First-principles data

When Mg3IO6 (space group R-3) is calculated with DFT (r2SCAN), the formation energy is -1.9 eV per atom. We ran DFT (r2SCAN) on orthorhombic TiWB₄ (space group Immm, no. 71) and found that its formation energy is -0.7 eV per atom. We ran DFT (r2SCAN) on TbAl3 (space group R-3m) and found that its Bader partial charge averaged over Tb sites is 1.19 e and its Bader partial charge averaged over Al sites is -0.40 e. When orthorhombic Sc₆Pd₅Sb (space group Cmmm, no. 65) is calculated with DFT (r2SCAN), the 5p orbital population per Sb atom (occupied states) is 4.0 and the band center ε_5p − E_F of occupied Sb states is -3.69 eV. When Mg4Ni3Sn8 (space group P-4m2) is calculated with DFT (r2SCAN), the unscreened Drude plasma frequency ħω_p is 4.89 eV, the smallest principal value of unscreened ħω_p is 3.60 eV, the lowest volume plasmon energy E_p is 13.78 eV, the −Re(ε)/Im(ε) at a wavelength of 633 nm is 0.56, the α_s (opaque sample) is 28 % and the luminous transmittance T_lum for a 10 nm thin film is 18 %. We ran DFT (r2SCAN) on tetragonal La₂CoAgIn (space group P4/mmm, no. 123) and found that its ρλ figure of merit along the worst transport axis is 24.7 ×10⁻¹⁶ Ω m². When K2Zn2O3 (space group C2/m) is calculated with r2SCAN shifted to the HSE06 gap, the long-wavelength refractive index is 1.79, the high-frequency dielectric constant is 3.22, the refractive index at 589 nm is 1.84, the zero-frequency electronic birefringence Δn(0) is 0.063, the refractive-index anisotropy at 589 nm is 0.080 and the constringence is 19. When monoclinic CH₄NaO₇P₂Sm (space group P2₁/c, no. 14) is calculated with r2SCAN+rVV10, the 5d orbital population per Sm atom (occupied states) is 1.2, the VBM-referenced center of mass of the occupied Sm 5d partial DOS is -3.28 eV, the 1s orbital population per H atom (occupied states) is 0.5, the VBM-referenced center of mass of the occupied H 1s partial DOS is -5.53 eV, the 2p orbital population per C atom (occupied states) is 3.6 and the VBM-referenced center of mass of the occupied C 2p partial DOS is -4.01 eV. When orthorhombic Sc₂RhSi (space group Amm2, no. 38) is calculated with DFT (r2SCAN), the Bader partial charge averaged over Sc sites is 1.54 e, the Bader partial charge averaged over Rh sites is -1.77 e and the Bader partial charge averaged over Si sites is -1.32 e. We ran DFT (r2SCAN) on rhombohedral BiIrS₂ (space group R3̄m, no. 166) and found that its unscreened Drude plasma frequency ħω_p is 4.64 eV, its smallest principal value of unscreened ħω_p is 0.49 eV, its lowest volume plasmon energy E_p is 20.06 eV, its α_s (opaque sample) is 51 %, its luminous transmittance T_lum for a 10 nm thin film is 32 % and its width of the photon-energy range with hyperbolic dispersion is 0.95 eV. We ran DFT (r2SCAN) on tetragonal ScRh₄CuIn₂ (space group P4/mmm, no. 123) and found that its interband imaginary permittivity ε″ at 3 eV is 13 and its interband imaginary permittivity ε″ at 5 eV is 8.7. When monoclinic Ag₃HgBr₂F₆ (space group C2/m, no. 12) is calculated with hybrid DFT (HSE06), the computed direct band gap is 1.48 eV and the bandgap calculated with spin–orbit coupling (SOC) is 1.42 eV. We ran DFT (r2SCAN) on the 193Ir Mössbauer spectrum of MnFe14Ir (space group Cmmm) and found that its δ_IS (Ir, rel. to Ir metal) is 0.98 mm/s. When tetragonal Rb₂KV₂F₇ (space group I4/mmm, no. 139) is calculated with r2SCAN+U, the distance to the convex hull is 2 meV/atom and the theoretical density is 3.87 g/cm^3. We ran r2SCAN+rVV10 shifted to the HSE06 gap on tetragonal Tl₂MgSnSe₄ (space group I4̄2m, no. 121) and found that its long-wavelength refractive index is 2.86, its high-frequency dielectric constant is 8.17, its refractive index at 589 nm is 3.31, its zero-frequency electronic birefringence Δn(0) is 0.071, its refractive-index anisotropy at 589 nm is 0.048 and its threshold energy for direct absorption of 1 per micrometer is 2.22 eV. When tetragonal ScHf₂Zr₅ (space group I4/mmm, no. 139) is calculated with DFT (r2SCAN), the interband imaginary permittivity ε″ at 3 eV is 15 and the interband imaginary permittivity ε″ at 5 eV is 7.1. We ran r2SCAN+rVV10 shifted to the HSE06 gap on orthorhombic Sr₂HfSe₄ (space group Pbam, no. 55) and found that its computed offset of the absorption onset above the band gap is 0.44 eV, its threshold energy for direct absorption of 10 per micrometer is 3.27 eV, its α_dir(589 nm) is 0.075 per μm and its ideal solar cell efficiency for a 0.5 μm thick absorber with direct absorption only is 13.7 %. We ran DFT (r2SCAN) on monoclinic K₂Mg₂PoO₆ (space group C2/m, no. 12) and found that its m_e* is 0.76 m_0. We ran hybrid DFT (HSE06) on monoclinic Sc₄Zr₂Sn₃N₃ (space group C2/c, no. 15) and found that its bandgap calculated with spin–orbit coupling (SOC) is 0.00 eV. We ran DFT (r2SCAN) on monoclinic SrLaAlS₄ (space group P2₁/m, no. 11) and found that its Bader partial charge averaged over Sr sites is 1.60 e, its Bader partial charge averaged over La sites is 1.95 e, its Bader partial charge averaged over Al sites is 2.35 e and its Bader partial charge averaged over S sites is -1.47 e. When monoclinic Rb₄U₃O₈(AsO₄)₂ (space group P2₁/m, no. 11) is calculated with DFT (r2SCAN), the Bader partial charge averaged over Rb sites is 0.89 e, the Bader partial charge averaged over U sites is 3.06 e, the Bader partial charge averaged over As sites is 2.80 e and the Bader partial charge averaged over O sites is -1.15 e. We ran r2SCAN+rVV10 on PdGa2Br4Cl4 (space group C2/m) and found that its effective mass of electrons along the crystallographic b axis is 1.6 m_0 and its effective mass of electrons at an angle of 18° to [101] is 32 m_0. We ran DFT (r2SCAN) on cubic HfSb (space group P2₁3, no. 198) and found that its hafnium 5d density of states at the Fermi energy per eV per hafnium atom is 0.60, its antimony 5s density of states at the Fermi energy per eV per antimony atom is 0.016 and its antimony 5p density of states at the Fermi energy per eV per antimony atom is 0.13. We ran DFT (r2SCAN) on La3SbO7 (space group Cmcm) and found that its conduction-band effective mass along a is 0.52 m_0, its effective mass of electrons along the crystallographic b axis is 0.73 m_0 and its effective electron mass in the c direction is 0.76 m_0.